{"formula": "NaCuF4", "sg": "#127", "xc": "DFT (r2SCAN)", "computed min. direct gap [eV]": 1.82}